Task: estimate the transition-state theory on r2SCAN+rVV10 result for the reaction O-H* + HfCl4 → O-HfCl3* + HCl at a full inhibitor layer of methanesulfonic acid (bound by MeSO3H + OH* → CH3SO3* + H2O; 3.4 per nm²) on amorphous SiO2 with 4.1×10¹⁴ OH/cm² (1.45 nm² cell, gas at 10 Pa) (remark: not checked against measurements; one patch of a glass that a learned potential made; the slab has a lower form; with estimated vibrations).
Answer: log10 of the prefactor of the reaction from the adsorbed state in s⁻¹ (250 °C) 13.8 and log10 of the rate constant of the reaction from the adsorbed state in s⁻¹ (250 °C) -2.4